Calculated properties

compound, system, theory, remark, integrated s spin density within the atom's PAW sphere [electrons], n_p↑ − n_p↓ within the atomic PAW sphere [electrons]
low-density a-InGaZnO4 (ρ = 4.75 g/cm³), "O atom (neighbours Ga at 1.81 Å (which has 3 O), Ga at 1.89 Å (4 O), In at 2.20 Å (5 O); 3.29 Å from the defect) at an O vacancy (charge +1; the missing O was bonded to 2 In and 1 Ga; nearest metals In at 1.8 Å, Ga at 2.0 Å, Zn at 3.0 Å, In at 3.1 Å and Ga at 3.4 Å)", HSE06 on r2SCAN geometries, a learned potential made the glass; this form is never the stable one in HSE06, 0.003, 0.059